Computed values

CaCu2SiS4 (I-42m), [100] axis strained uniaxially by -0.8%
functional: SevenNet-l3i5 (machine-learned potential)
remark: without LO-TO splitting
ω_max(Γ): 489 cm⁻¹

Sc2AlN3 (I4/mmm)
functional: PET-MAD-S 1.6 (machine-learned potential)
remark: without LO-TO splitting
ω_max(Γ): 731 cm⁻¹

CdZnHg2STe3 (Amm2), -2.4% equibiaxial strain in (001)
functional: rev-vdW-DF2
remark: without LO-TO splitting
ω_max(Γ): 228 cm⁻¹

MgPd5 (Cmmm), +2.4% equibiaxial strain in (001)
functional: HSE06 hybrid DFT
remark: without LO-TO splitting
ω_max(Γ): 252 cm⁻¹

lead metavanadate (C2/m)
functional: PET-OMat-S (machine-learned potential)
remark: without LO-TO splitting
ω_max(Γ): 926 cm⁻¹

LaAu5F8 (I-4m2)
functional: DFT (PBEsol)
remark: without LO-TO splitting
ω_max(Γ): 516 cm⁻¹

SnPtS2Te2 (P3m1), +1% equibiaxial strain in (0001)
functional: r2SCAN+D3(BJ)
remark: without LO-TO splitting
ω_max(Γ): 298 cm⁻¹

ordered In0.5Al0.5N (P3m1), 6 GPa
functional: DFT (PBEsol)
remark: without LO-TO splitting
ω_max(Γ): 742 cm⁻¹

NaLiSe (P42/mmc)
functional: PET-MAD-S 1.6 (machine-learned potential)
remark: without LO-TO splitting
ω_max(Γ): 332 cm⁻¹

iodine trifluoride (Cmc21), 2 GPa
functional: r2SCAN+D3(BJ)
remark: without LO-TO splitting
ω_max(Γ): 608 cm⁻¹

Ti3Pd5 (P4/mmm), -0.8% biaxial strain in the (110) plane
functional: MEAM (force field)
remark: without LO-TO splitting
ω_max(Γ): 271 cm⁻¹

ZrTaSnS6 (P3m1), in the unit cell of ZrTaSnSe6
functional: r2SCAN+D3(BJ)
remark: without LO-TO splitting
ω_max(Γ): 348 cm⁻¹

SnCSi (Imm2), +2.4% equibiaxial strain in (001)
functional: DFT (PBEsol)
remark: without LO-TO splitting
ω_max(Γ): 575 cm⁻¹

Cs2MgH4 (I4/mmm), [100] axis strained uniaxially by +0.8%
functional: AM05
remark: without LO-TO splitting
ω_max(Γ): 990 cm⁻¹

InAsS (P21/m), +1.6% uniaxial strain along [100]
functional: r2SCAN meta-GGA
remark: without LO-TO splitting
ω_max(Γ): 296 cm⁻¹

AgLi4NBr2 (R-3m)
functional: DFT (PBEsol)
remark: without LO-TO splitting
ω_max(Γ): 654 cm⁻¹

Cu2HgGeSSe3 (Cm), 2 GPa
functional: DFT (PBEsol)
remark: without LO-TO splitting
ω_max(Γ): 347 cm⁻¹

MgPb5 (P-62m)
functional: HSE06 hybrid DFT
remark: without LO-TO splitting
ω_max(Γ): 115 cm⁻¹

Cs3PS3 (R3m), [1-100] axis strained uniaxially by -1.5%
functional: r2SCAN meta-GGA
remark: without LO-TO splitting
ω_max(Γ): 447 cm⁻¹

BaSrAgBi (F-43m), under biaxial strain of +4.5% in the (111) plane, other dimensions fixed
functional: DFT (PBEsol)
remark: without LO-TO splitting
ω_max(Γ): 94 cm⁻¹

BaSiO3 (R-3m)
functional: r2SCAN+D4
remark: without LO-TO splitting
ω_max(Γ): 808 cm⁻¹

Mg2BN2Br (C2/c), 8 GPa
functional: r2SCAN meta-GGA
remark: without LO-TO splitting
ω_max(Γ): 1835 cm⁻¹

Fe6ZnSi (P4/mmm)
functional: PET-OMat-S (machine-learned potential)
remark: without LO-TO splitting
ω_max(Γ): 341 cm⁻¹

LaNb2Ru3 (P4/mmm)
functional: HSE06 hybrid DFT
remark: without LO-TO splitting
ω_max(Γ): 292 cm⁻¹